First-principles data

BeTe in F-43m / RPA@r²SCAN / energy relative to the wurtzite structure: -4.03 meV/atom